CaFe2O4-type MgAl<sub>2</sub>O<sub>4</sub> | HSE06 | computed minimum direct band gap: 7.24 eV
Fe3(BO3)2 in Pnnm | HSE06 | computed minimum direct band gap: 3.27 eV | density: 4.36 g/cm³ | decomposition energy ΔE<sub>d</sub> (compound minus competing phases): 3 meV atom⁻¹
CaCu<sub>2</sub>O<sub>4</sub> in Ccce | HSE06 | computed minimum direct band gap: 2.71 eV
Sc<sub>2</sub>Al<sub>2</sub>C<sub>3</sub> in R-3m | r²SCANh | computed minimum direct band gap: 1.41 eV | density: 3.55 g/cm³ | decomposition energy ΔE<sub>d</sub> (compound minus competing phases): -49 meV atom⁻¹